Calculated properties

According to GGA-PBEsol, CsCu2BiCl6 (R-3) has an effective mass of electrons of 0.69 m_0.

According to PBEsol+U, Zn4SiGeO8 (F-43m) has an effective mass of electrons of 0.27 m_0.

According to DFT-LDA, BaSr2O3 (P-3m1) has an effective mass of electrons of 0.53 m_0.

At the r2SCAN meta-GGA level, MgPb2HgTe4 (Pm) shows an effective mass of electrons of 0.19 m_0.

According to r2SCAN meta-GGA, RbBaHgSb (F-43m) has an effective mass of electrons of 0.21 m_0.

At the DFT-LDA level, SrCaO2 (R-3m) shows an effective mass of electrons of 0.51 m_0.

At the r2SCAN meta-GGA level, KRhSe2 (R-3m) shows an effective mass of electrons of 0.34 m_0.

According to r2SCAN meta-GGA, Ga2B2As3Sb (R3m) (remark: doubtful: the gap is so narrow that the bands may be inverted) has an effective mass of electrons of 0.12 m_0.

At the GGA-PBEsol level, Cd2Be3S3Se2 (R3m) shows an effective mass of electrons of 0.19 m_0.

At the r2SCAN meta-GGA level, Mg6ZrO8 (Fm-3m) shows an effective mass of electrons of 0.38 m_0.

At the vdW-DF3-opt2 level, La3ScS6 (P3m1) (remark: doubtful) shows an effective mass of electrons of 0.93 m_0.

At the GGA-PBEsol level, Y2OH4 (R-3m) shows an effective mass of electrons of 0.84 m_0.

At the DFT-LDA level, ZrPt2S6 (C2/m) (remark: doubtful) shows an effective mass of electrons of 0.78 m_0.

At the HISS level, Pb3S2I2 (C2/m) shows an effective mass of electrons of 0.42 m_0.

According to EV93, Li2AuCl (Fm-3m) has an effective mass of electrons of 0.26 m_0.

According to SCAN+rVV10, ScInSSe (R3m) has an effective mass of electrons of 0.53 m_0.

At the TASK level, MgSnN2 (I-42d) shows an effective mass of electrons of 0.21 m_0.

According to HISS, Be4Zn2S3Se3 (P3m1) has an effective mass of electrons of 0.43 m_0.

At the GGA-PBEsol level, In2Ga2AlN5 (R3m) shows an effective mass of electrons of 0.09 m_0.

According to r²SCAN+D3(BJ), Tl4O4Cl2IBr (Fmm2) has an effective mass of electrons of 0.21 m_0.

According to BLYP, MgPb2SnSe4 (P2/m) (remark: doubtful) has an effective mass of electrons of 0.14 m_0.

According to GGA-PBEsol, In5ScN6 (P31m) has an effective mass of electrons of 0.13 m_0.

According to r²SCAN+rVV10, Cd2Si2BiAs3 (C2) has an effective mass of electrons of 0.04 m_0.

According to rVV10, Sn2OBr2 (C2/m) has an effective mass of electrons of 0.48 m_0.